DFT results

At the ωB97M-V/SMD//B3LYP-D4 level, Si–C scission (cluster: Si(OSiH$_{3}$)$_{3}$-CH$_{3}$, model for: low-k OSG, etchant: aq. OH⁻) (3 further explicit waters, etchant at 1 mol/L, associative path) (remark: this method missed its lab check; B3LYP-D4 and ωB97M-V disagree, so the saddle may be misplaced) shows an activation free energy at 25 °C (largest rise from the reactants or any earlier minimum) of 133.7 kJ mol⁻¹, a log10 of the Eyring rate constant per bond (s⁻¹) at 25 °C and 1 M etchant of -10.6 and a log_10 of the second-order transition-state theory rate constant per bond in M⁻¹ s⁻¹ (25 °C, dilute limit) of -10.6.
At the PBE0-D3(BJ)/SMD//B3LYP-D4 level, hydrolytic cleavage of the silicon–oxygen bond of the SiO$_{2}$ model compound SiF$_{3}$-OSi(OH)F$_{2}$ by H$_{3}$O⁺ in aqueous acid (3 further explicit waters, etchant at 1 mol/L, a second alternative to the lowest path found, associative path) (remark: this method missed its lab check; probably too high, as the hydronium must stay beside the bond) shows an activation free energy at 25 °C (largest rise from the reactants or any earlier minimum) of 76.1 kJ mol⁻¹.
At the DLPNO-CCSD(T)/CBS//B3LYP-D4 plus ωB97M-V/SMD solvation level, the hydrolysis of the Si-Si bond in Si(SiH$_{3}$)$_{2}$F-SiH$_{3}$ (a cluster model of silicon) in aqueous solution (3 further explicit waters, in pure water, associative path) (remark: this method missed its lab check) shows an activation free energy at 25 °C (largest rise from the reactants or any earlier minimum) of 116.9 kJ mol⁻¹ and a decadic logarithm of the Eyring–Polanyi rate per bond in s⁻¹ at 25 °C in neat water of -7.7.
At the LC-ωPBE-D3(BJ)/SMD//B3LYP-D4 level, Si–O bond cleavage in SiF$_{3}$-OSi(OH)$_{2}$F (a cluster model of SiO$_{2}$) by HF together with H$_{3}$O⁺ in aqueous solution (3 further explicit waters, etchant at 1 mol/L, its parts already together, associative path) (remark: this method missed its lab check) shows an activation free energy at 25 °C (largest rise from the reactants or any earlier minimum) of 48.6 kJ mol⁻¹ and a log10(k$_{Eyring}$/s⁻¹) per bond at 25 °C with 1 mol/L pre-associated etchant of 4.3.
At the r2SCAN-D4/SMD//B3LYP-D4 level, the aqueous cleavage of the Al-N bond of Al(OH)2(H2O)-NHAl(OH)2(H2O) (a cluster model of AlN) by HF with H3O⁺ (3 further explicit waters, etchant at 1 mol/L, its parts already together, a path on which the metal first binds the new group) (remark: this method missed its lab check; the metal has fewer neighbors than in many solids, so may react far more easily than its film; the metal may hold too few waters; ωB97M-V's barriers on metals are below measured ones; forms with a further bridge, which can be much lower, were left out) shows an activation free energy at 25 °C (largest rise from the reactants or any earlier minimum) of 72.0 kJ mol⁻¹ and a log10(k$_{Eyring}$/s⁻¹) per bond at 25 °C with 1 mol/L pre-associated etchant of 0.2.
At the ωB97M-V/SMD//B3LYP-D4 level, the aqueous oxidation of the Si-C bond of SiF3-CH3 (a cluster model of a low-k organosilicate) by H2SO5 (3 further explicit waters, etchant at 1 mol/L, its parts already together, an alternative to the lowest path found, one-step oxidation) (remark: this method missed its lab check; probably too high, as this functional overestimates saddles with a long O-O bond) shows an activation free energy at 25 °C (largest rise from the reactants or any earlier minimum) of 170.3 kJ mol⁻¹.
At the ωB97M-V/SMD//B3LYP-D4 level, Si-N bond breaking by H2O (H$_{2}$SO$_{4}$-assisted, aqueous, Si3N4 cluster model Si(OH)$_{3}$-NHSiH$_{3}$) (3 further explicit waters, etchant at 1 mol/L, its parts already together, an alternative to the lowest path found, associative path) (remark: this method missed its lab check; ωB97M-V's Si-N barriers are far below those from measured etch rates) shows an activation free energy at 25 °C (largest rise from the reactants or any earlier minimum) of 29.1 kJ mol⁻¹.
At the ωB97M-V/SMD//B3LYP-D4 level, the cleavage by aqueous HBr of the Ti–N bond in a Ti(OH)$_{3}$-NHTi(OH)$_{3}$ cluster modeling the oxidized surface of titanium nitride (3 further explicit waters, etchant at 1 mol/L, its parts already together, a path on which the metal first binds the new group) (remark: this method missed its lab check; the metal has fewer neighbors than in many solids, so may react far more easily than its film; the metal may hold too few waters; ωB97M-V's barriers on metals are below measured ones; forms with a further bridge, which can be much lower, were left out) shows an activation free energy at 25 °C (largest rise from the reactants or any earlier minimum) of 34.7 kJ mol⁻¹ and a log10(k$_{Eyring}$/s⁻¹) per bond at 25 °C with 1 mol/L pre-associated etchant of 6.7.
According to ωB97M-V/SMD//B3LYP-D4, the aqueous cleavage of the Si-F bond of Si(OH)2F-F by acid hydrolysis with H3O⁺ (3 further explicit waters, etchant at 1 mol/L, an alternative to the lowest path found, associative path) (remark: this method missed its lab check; probably too high, as the hydronium must stay beside the bond) has an activation free energy at 25 °C (largest rise from the reactants or any earlier minimum) of 90.9 kJ mol⁻¹.
According to ωB97M-V/C-PCM//B3LYP-D4, aqueous Si–H oxidation of Si(OH)F$_{2}$-H with peracetic acid as the oxidant (3 further explicit waters, etchant at 1 mol/L, an alternative to the lowest path found, multistep oxidation) (remark: this method missed its lab check; probably too high, as this functional overestimates saddles with a long O-O bond) has an activation free energy at 25 °C (largest rise from the reactants or any earlier minimum) of 92.9 kJ mol⁻¹.
According to LC-ωPBE-D3(BJ)/SMD//B3LYP-D4, Ge–O bond cleavage in Ge(OH)$_{3}$-OSiH$_{3}$ (a cluster model of SiGe oxide) by H$_{2}$SO$_{4}$ in aqueous solution (3 further explicit waters, etchant at 1 mol/L, its parts already together, an alternative to the lowest path found, associative path) (remark: this method missed its lab check; rough, as a constrained structure stands in for a saddle) has an activation free energy at 25 °C (largest rise from the reactants or any earlier minimum) of 45.3 kJ mol⁻¹.
According to r2SCAN-D4/SMD//B3LYP-D4, Si-F hydrolysis of Si(OSiH$_{3}$)(OH)$_{2}$-F (fluorinated SiO$_{2}$ cluster model, aqueous, HF-assisted) (3 further explicit waters, etchant at 1 mol/L, associative path) (remark: this method missed its lab check) has an activation free energy at 25 °C (largest rise from the reactants or any earlier minimum) of 67.0 kJ mol⁻¹ and a log10 of the Eyring rate constant per bond (s⁻¹) at 25 °C and 1 M etchant of 1.1.
According to DLPNO-CCSD(T)/CBS//B3LYP-D4 plus ωB97M-V/SMD solvation, aqueous Ga-P scission with OH⁻ as the etching species (Ga(OH)$_{2}$(H$_{2}$O)-PH$_{2}$ cluster for GaP) (no further explicit waters, etchant at 1 mol/L, hydrolysis) (remark: this method missed its lab check; the metal has fewer neighbors than in many solids, so may react far more easily than its film; the metal may hold too few waters; with so few waters the separated reactants lie too high, so the etchant seems too reactive; ωB97M-V's barriers on metals are below measured ones) has an activation free energy at 25 °C (largest rise from the reactants or any earlier minimum) of 99.8 kJ mol⁻¹ and a log10 of the Eyring rate constant per bond (s⁻¹) at 25 °C and 1 M etchant of -4.7.
At the r2SCAN-D4/SMD//B3LYP-D4 level, the NH$_{3}$-assisted In-As hydrolysis step in aqueous etching of InAs (modeled by the In(OH)$_{2}$(H$_{2}$O)-AsH$_{2}$ cluster) (3 further explicit waters, etchant at 1 mol/L, a path on which the metal first binds the new group) (remark: this method missed its lab check; the metal has fewer neighbors than in many solids, so may react far more easily than its film; the metal may hold too few waters; ωB97M-V's barriers on metals are below measured ones) shows an activation free energy at 25 °C (largest rise from the reactants or any earlier minimum) of 95.0 kJ mol⁻¹ and a log10 of the Eyring rate constant per bond (s⁻¹) at 25 °C and 1 M etchant of -3.8.
According to ωB97M-V/C-PCM//B3LYP-D4, the aqueous cleavage of the Si-N bond of SiF3-N(SiH3)2 (a cluster model of silicon nitride) by HF2⁻ with NH4⁺ (3 further explicit waters, etchant at 1 mol/L, its parts already together, an alternative to the lowest path found, associative path) (remark: this method missed its lab check; rough, as a constrained structure stands in for a saddle; ωB97M-V's Si-N barriers are far below those from measured etch rates) has an activation free energy at 25 °C (largest rise from the reactants or any earlier minimum) of 41.3 kJ mol⁻¹.
According to DLPNO-CCSD(T)/CBS//B3LYP-D4 plus ωB97M-V/SMD solvation, the Ge–F cleavage reaction of Ge(OH)$_{3}$-F with OH⁻ in water (3 further explicit waters, etchant at 1 mol/L, an alternative to the lowest path found, associative path) (remark: this method missed its lab check) has an activation free energy at 25 °C (largest rise from the reactants or any earlier minimum) of 41.2 kJ mol⁻¹.
According to PBE0-D3(BJ)/SMD//B3LYP-D4, the aqueous cleavage of the Si-N bond of Si(NHSiH3)2(OH)-NHSiH3 (a cluster model of silicon nitride) by H2F3⁻ (3 further explicit waters, etchant at 1 mol/L, associative path) (remark: this method missed its lab check; ωB97M-V's Si-N barriers are far below those from measured etch rates) has an activation free energy at 25 °C (largest rise from the reactants or any earlier minimum) of 50.5 kJ mol⁻¹ and a log10 of the Eyring rate constant per bond (s⁻¹) at 25 °C and 1 M etchant of 4.0.
According to r2SCAN-D4/SMD//B3LYP-D4, the aqueous reaction of H$_{3}$PO$_{4}$ with Si(NH$_{2}$)$_{2}$(OH)–NHSiH$_{3}$ (a molecular model of silicon nitride) to cleave the Si–N linkage (3 further explicit waters, etchant at 1 mol/L, an alternative to the lowest path found, associative path) (remark: this method missed its lab check; ωB97M-V's Si-N barriers are far below those from measured etch rates) has an activation free energy at 25 °C (largest rise from the reactants or any earlier minimum) of 47.5 kJ mol⁻¹.
At the ωB97M-V/C-PCM//B3LYP-D4 level, aqueous-phase scission of the silicon–oxygen bond in Si(OH)$_{3}$-OSiF$_{3}$ (a molecular model for SiO$_{2}$) by HF (3 further explicit waters, etchant at 1 mol/L, an alternative to the lowest path found, associative path) (remark: this method missed its lab check) shows an activation free energy at 25 °C (largest rise from the reactants or any earlier minimum) of 53.9 kJ mol⁻¹.
At the r2SCAN-D4/SMD//B3LYP-D4 level, water attack on SiH(GeH$_{3}$)F–H (molecular model of SiGe) with Si–H bond scission in the aqueous phase (3 further explicit waters, in pure water, associative path) (remark: this method missed its lab check) shows an activation free energy at 25 °C (largest rise from the reactants or any earlier minimum) of 53.0 kJ mol⁻¹ and a decadic logarithm of the Eyring–Polanyi rate per bond in s⁻¹ at 25 °C in neat water of 3.5.
At the ωB97M-V/SMD//B3LYP-D4 level, hydrolytic cleavage of the silicon–oxygen bond of the SiO$_{2}$ model compound Si(OSiH$_{3}$)$_{2}$(OH)-OSiH$_{3}$ by H2O in an aqueous medium (3 further explicit waters, in pure water, associative path) (remark: this method missed its lab check) shows an activation free energy at 25 °C (largest rise from the reactants or any earlier minimum) of 82.1 kJ mol⁻¹ and a decadic logarithm of the Eyring–Polanyi rate per bond in s⁻¹ at 25 °C in neat water of -1.6.
According to ωB97M-V/C-PCM//B3LYP-D4, the combined attack of HF and H$_{3}$O⁺ on Si(OH)$_{3}$–OB(OH)$_{2}$ with Si–O bond rupture in water (molecular model of borosilicate glass) (3 further explicit waters, etchant at 1 mol/L, its parts already together, associative path) (remark: this method missed its lab check) has an activation free energy at 25 °C (largest rise from the reactants or any earlier minimum) of 54.6 kJ mol⁻¹ and a log10(k$_{Eyring}$/s⁻¹) per bond at 25 °C with 1 mol/L pre-associated etchant of 3.2.
At the r2SCAN-D4/SMD//B3LYP-D4 level, the H$_{2}$SO$_{4}$-assisted Si-O hydrolysis step in aqueous etching of SiO$_{2}$ (modeled by the Si(OH)$_{2}$F-OSi(OH)$_{3}$ cluster) (3 further explicit waters, etchant at 1 mol/L, its parts already together, associative path) (remark: this method missed its lab check) shows an activation free energy at 25 °C (largest rise from the reactants or any earlier minimum) of 54.9 kJ mol⁻¹ and a log10(k$_{Eyring}$/s⁻¹) per bond at 25 °C with 1 mol/L pre-associated etchant of 3.2.
According to PBE0-D3(BJ)/SMD//B3LYP-D4, the aqueous cleavage of the Si-O bond of Si(OCH3)2(CH2OC(O)(CH2CH2CH3))-OCH3 by acid hydrolysis with H3O⁺ (3 further explicit waters, etchant at 1 mol/L, associative path) (remark: this method missed its lab check; probably too high, as the hydronium must stay beside the bond) has an activation free energy at 25 °C (largest rise from the reactants or any earlier minimum) of 69.8 kJ mol⁻¹ and a log10 of the Eyring rate constant per bond (s⁻¹) at 25 °C and 1 M etchant of 0.6.